body-centered tetragonal ZnO was studied in DFT (LDA), where its shear modulus (Hill average) equals 33.25 GPa, its Young's modulus (Hill average) equals 92.85 GPa and its energy relative to the wurtzite structure equals 37.06 meV/atom. As measured, ZnO (P63mc) has a shear modulus of 44.3 GPa and a Young's modulus of 127 GPa.

Within GFN1-xTB (tight binding), CSi9 (I-4m2, #119) is found to have a shear modulus (Hill average) of 52.25 GPa, a Young's modulus (Hill average) of 134.1 GPa, an elastic constant C11 of 185.6 GPa, an elastic constant C12 of 51.97 GPa, an elastic constant C13 of 76.27 GPa and an elastic constant C33 of 148.1 GPa.

Within DFT-PBEsol, LiYTe2 (R-3m, #166) is found to have a shear modulus (Hill average) of 22.34 GPa, a Young's modulus (Hill average) of 55.73 GPa, an elastic constant C11 of 74.60 GPa, an elastic constant C12 of 20.84 GPa and an elastic constant C13 of 21.26 GPa.

HfCrN2 (P-3m1, #164) was studied in MACE-MPA-0 (machine-learned potential), where its shear modulus (Hill average) equals 83.95 GPa, its Young's modulus (Hill average) equals 211.4 GPa, its elastic constant C11 equals 260.5 GPa, its elastic constant C12 equals 37.05 GPa, its elastic constant C13 equals 96.77 GPa and its elastic constant C33 equals 385.7 GPa.